Simulation summary

We ran PBEsol on HSE06 geometries on a Cu-on-Si substitution in 3C-SiC (3C polytype, charge 0, spin 3/2, about Td symmetry, nucleus: Cu with 4 C at 2.01 Å, part of the defect and with the most spin) (remark: transition-metal guests' couplings missed their lab check; the orbital term is left out, and may be large) and found that its anisotropic part (A∥ − A_iso)/2 of the ⁶³Cu hyperfine interaction is 0.00 MHz.
When a Cu-on-Zn substitution neighboring a N-on-O substitution in ZnO (charge +3, spin 1/2, about Cs symmetry, nucleus: Cu with 2 O at 1.81 Å and 1 N at 1.88 Å, part of the defect, 1.88 Å from the atom with the most spin) is calculated with r2SCAN on HSE06 geometries (remark: transition-metal guests' couplings missed their lab check; may be spin-contaminated; the orbital term is left out, and may be large), the anisotropic part (A∥ − A_iso)/2 of the ⁶³Cu hyperfine interaction is 56.7 MHz.
We ran PBEsol on HSE06 geometries on a Cu-on-Y substitution in cubic Y2O3 (charge -1, spin 1/2, on the Y site with 6 O at a mean 2.28 Å, about C1 symmetry, nucleus: Cu with 4 O at 1.96 to 2.13 Å, part of the defect and with the most spin) (remark: transition-metal guests' couplings missed their lab check; the orbital term is left out, and may be large) and found that its anisotropic part (A∥ − A_iso)/2 of the ⁶³Cu hyperfine interaction is -208 MHz.